Calculated properties

[r²SCAN on HSE06 geometries] zinc-blende GaP in F-43m, Ti on Ga's site, charge 0, spin 1/2, about D2 symmetry, nucleus: P with 4 Ga at 2.35 to 2.36 Å, 5.97 Å from the atom with the most spin, mean of 4 alike (remark: the isotropic part lacks core polarization): A_iso(³¹P) = 5.55 MHz, b(³¹P) (A∥ = a + 2b) = 0.66 MHz
[CCSD(T)//ωB97X-D3(BJ)] gas-phase dissociative electron attachment e⁻ + SnMe3(GeH3) → SnMe2(GeH3) + CH3⁻ (remark: not checked against measurements): thermodynamic threshold energy at 0 K = 2.88 eV
[rev-vdW-DF2] bare hexagonal La2O3(0001), ordered monolayer of the phosphonic acid C12H27O3P (R-PO(OH)2 → RPO3H* + H*, R = dodecyl, H* on a surface anion), 3.74 molecules per nm², 2 per cell (remark: this kind of calculation missed its lab check; protons moved, so the layer isn't quite the equation's product; includes a rearrangement of the surface): d_SAM (top uncoated-surface atom to top adsorbate atom, excl. H) = 12.7 Å
[rev-vdW-DF2] the reaction Al(CH3)2Cl* → Al(CH3)2* + Cl* on Al/Ir-terminated IrAl(110) precovered with 2.9 PF3 per nm², 1.02 nm² cell (remark: this method missed its lab check on clean surfaces' barriers; no saddle was found on the path): E_max of the proposed path vs. gas-phase reactant = -1.24 eV
[rev-vdW-DF2] CH2CC* → CHCC* + H* on Al/Cu-terminated θ-CuAl2(101) (remark: not checked against measurements; the surface itself rearranges): ΔE_rxn (species adsorbed separately) = 0.39 eV
[optB86b-vdW on r²SCAN geometries] TiSi (titanium monosilicide) in Pnma, Ni_i center (remark: not checked against measurements): solution energy of Ni relative to bulk Ni = 1.35 eV
[HSE06 hybrid DFT] ZnO (zinc(II) oxide), N_O-Na_Zn pair, charge -1, spin 1/2, about C3v symmetry, nucleus: O with 4 Zn at 1.96 to 1.99 Å, 3.29 Å from the atom with the most spin, mean of 6 alike: a_iso(¹⁷O) = 1.81 MHz, ¹⁷O anisotropic HFCC A_aniso (A∥ = A_iso + 2A_aniso) = -0.20 MHz, ¹⁷O CQ = -0.35 MHz, electric field gradient asymmetry parameter = 0.52, atomic spin population (Voronoi partitioning) = -0.001 electrons, site-projected net spin of p character (PAW sphere) = -0.001 electrons
[rev-vdW-DF2//r²SCAN+rVV10] SiMe2(NMe2)2 adsorbed on aminated monoclinic HfO2(001), with 3.8 bridging NH2 and 3.8 bridging OH per nm², coverage 0.95 per nm², intact (remark: not checked against measurements; the surface is metastable, as it has a lower form): adsorption energy, negative when adsorption is favourable = -0.65 eV